Simulation summary

## Co1 La1 (P6_3/mmc)
DFT-PBEsol results
cell parameter a: 4.663 Å
unit cell dimension c: 4.564 Å
ρ: 7.644 g/cm3
average nearest-neighbor distance ⟨dNN⟩: 2.603 Å
min. Co–1NN distance: 2.282 Å
maximum distance from Co to its first-shell neighbors: 2.282 Å

## As2 B5 Ga3 N6 (Pmm2), on the lattice of Al3B5N6As2
rev-vdW-DF2 results
mean density of states in a window of roughly ±0.4 eV centred on EF: 0.214 states/eV per atom